DFT results

Q: What does PBEsol give for YbCdSn (P-62m, #189)?
A: The DOS within ~0.2 eV of E_F is 0.756 states/eV per atom.

Task: estimate the r2SCAN+SOC result for Lu5Rh3 (P63/mcm, #193).
Answer: DOS within ~0.4 eV of E_F 0.650 states/eV per atom

Q: What does HSE06+D3(BJ) give for a neutral Se vacancy (site 4 of 5) in Hf2SnSe5Te (Cm) (27-atom cell)?
A: The calculated E_gap (HOMO-LUMO) is 0.000 eV.

Task: estimate the r2SCAN result for ScGe (Pnma, #62).
Answer: cell parameter a 7.484 Å, unit-cell parameter b 3.750 Å and c 5.427 Å

Q: What does MS1 give for Pt8Cu (I4/mmm, #139)?
A: The DOS within ~0.4 eV of E_F is 1.237 states/eV per atom.

Q: What does LDA give for SrS3 (Aea2, #41) (remark: doubtful: it includes the strain energy of another functional's geometry)?
A: The E_form is -1.18 eV per atom.

Q: What does sX-LDA give for the (001) facet of Al2GeO5 (Cmcm, #63) (14.2 Å film)?
A: The ionization potential is 9.67 eV.

Q: What does r2SCAN give for Hf substituting for Zr in ZrMoAl6 (P4/mmm) (1 in 4)?
A: The DOS within ~0.4 eV of E_F is 0.328 states/eV per atom.

Task: estimate the HSE06 result for the (100) facet of ordered In0.8Ga0.2P (I-4, #82) (9.1 Å film).
Answer: conduction band minimum below the vacuum level 3.18 eV

Task: estimate the r2SCAN+SOC result for Au8Ag3Al2 (Cmmm, #65) (remark: doubtful: it includes the strain energy of another functional's geometry).
Answer: E_form -0.16 eV per atom

Task: estimate the HSE06 result for Te substituting for P in a sheet of LiAlP2S6 (1 in 8).
Answer: ionization potential 6.15 eV

Task: estimate the MACE-MPA-0 (machine-learned potential) result for TiNbGe2Si2 (C2, #5).
Answer: lowest zone-center optical phonon frequency (negative if imaginary) 132.1 cm-1

Q: What does PBEsol give for Sc2PdSi2 (P4/mbm, #127)?
A: The elastic stiffness coefficient c33 is 203.4 GPa, the elastic stiffness coefficient c44 is 96.91 GPa, the ν_VRH is 0.241, the aggregate compressional wave velocity V_P is 6.835 km/s, the transverse wave speed c_T in a polycrystalline solid is 3.993 km/s and the Debye temperature from elastic constants is 517.5 K.

Q: What does r2SCAN give for substitutional Ni on the Cu site (NiCu) in BaCu2Al3 (P6/mmm, #191) (1 in 12)?
A: The ΔE_sub is -0.12 eV.

Q: What does r2SCAN+D3(BJ) give for a 2D slab of AsO2 (Pnma, #62) (2 layers)?
A: The conduction band minimum below the vacuum level is 4.94 eV.

Q: What does r2SCAN+rVV10 give for HfMnO4 (P2/c) (remark: not the ground state)?
A: The calculated widest DOS gap near the Fermi level E_F is 1.337 eV and the calculated E_gap (HOMO-LUMO) is 1.337 eV.

Task: estimate the HSE06 result for the (101) facet of Ta4VMn5 (P4/mmm, #123) (5.9 Å film) (remark: doubtful: it includes the strain energy of another functional's geometry).
Answer: E_surf 3.91 J/m2

Task: estimate the r2SCAN+rVV10 result for a 2D slab of hexagonal BN (1 layer).
Answer: average nearest-neighbor distance ⟨d_NN⟩ 1.444 Å, thickness between the outermost atoms 0.000 Å and cell parameter a 2.501 Å

Task: estimate the optB86b-vdW result for Na substituting for Sr in Sr2AlNbO6 (Fm-3m) (25% Na).
Answer: calculated widest DOS gap near the Fermi level E_F 3.110 eV and calculated E_gap (HOMO-LUMO) 0.000 eV

Q: What does TASK give for the (11-20) surface of SrPdSb (P-6m2) (9.1 Å film)?
A: The DOS within ~0.2 eV of E_F is 0.637 states/eV per atom.

Task: estimate the r2SCAN result for LaSeS (Cm, #8).
Answer: volume 28.2 Å^3/atom

Task: estimate the PBEsol result for a neutral Ga-on-As antisite defect (GaAs) (next to 4 Ga) in Ga5AlAs2Sb4 (Cm, #8) (36-atom cell, from the pure elements).
Answer: E_form 1.29 eV

Task: estimate the r2SCAN result for ZrTiN (C2/m).
Answer: E_form -1.37 eV per atom

Q: What does HSE06 give for substitutional Fe on the Pt site (FePt) in Y2Pt2Sn (P4/mbm, #127) (1 in 12)?
A: The DOS within ~0.4 eV of E_F is 0.387 states/eV per atom, the spin polarization around the Fermi energy is -2.44 %, the total spin magnetic moment of the cell is 2.564 Bohr magnetons and the maximum local spin moment is 2.920 Bohr magnetons.